{"formula": "CoRu2PtNi3", "sg": "Imm2", "xc": "HISS", "remark": "doubtful: it includes the strain energy of another functional's geometry", "enthalpy of mixing ΔH_mix from the Imm2 end members CoPt3Ni3 and CoRu3Ni3 [meV atom⁻¹]": 40.44}